Task: estimate the DFT-r2SCAN result for GaSb (F-43m) with Ca on 3.12% of the Ga sites (5.5×10²⁰ cm⁻³) (periodic array of neutral dopants, at the undoped r2SCAN+rVV10 lattice, site symmetry 3m, no spin-orbit coupling) (remark: the same calculation in HSE06 missed its lab check; another form is close in energy, and other methods may prefer it).
Answer: blue shift of the absorption edge 0.434 eV, free-hole optical mass m<sub>opt</sub> 0.351 m0 and bare free-carrier plasmon energy 1.47 eV

Q: What does TASK on r²SCAN geometries give for F-43m InAs containing 5.6×10²⁰ cm⁻³ of Hg_In defects (3.12% of In sites) (periodic dopant array, charge state q = 0, cell fixed to the undoped r2SCAN+rVV10 lattice, no SOC) (remark: the same calculation in HSE06 missed its lab check)?
A: The blue shift of the absorption edge is 0.270 eV, the free-hole optical mass m<sub>opt</sub> is 0.460 m0 and the bare free-carrier plasmon energy is 1.29 eV.

Q: What does TASK on r²SCAN geometries give for F-43m InSb containing 4.5×10²⁰ cm⁻³ of Zn_In defects (3.12% of In sites) (periodic dopant array, charge state q = 0, cell fixed to the undoped r2SCAN+rVV10 lattice, no SOC) (remark: the same calculation in HSE06 missed its lab check)?
A: The absorption-edge blueshift of the pristine host in the rigid-band approximation (RBA) at equivalent hole doping is 0.407 eV, the optical effective mass of the undoped host at the same hole concentration in the rigid-band approximation is 0.362 m0 and the bare plasma frequency ω<sub>p</sub> of the pristine host under rigid-band p-type doping to the same carrier density is 1.31 eV.

Q: What does DFT-r2SCAN give for Ia-3 In<sub>2</sub>O<sub>3</sub> containing 1.9×10²¹ Ce atoms/cm³ in place of 6.25% of the In atoms (dopants: neutral and periodic, site neighbors: 6 O, lattice: undoped r2SCAN, site symmetry: 2, SOC: off) (remark: the same calculation in HSE06 missed its lab check; another form is close in energy, and other methods may prefer it; dopant states pin the Fermi level, so the carrier count is an estimate)?
A: The Burstein–Moss shift ΔE<sub>BM</sub> (undoped host, rigid bands, same electron concentration) is 1.018 eV, the optical effective mass m*<sub>opt</sub> from rigidly filling the undoped host's conduction band with as many electrons is 0.356 m0 and the unscreened plasma frequency ħω_p (rigid-band model of the undoped host, same electron density) is 1.61 eV.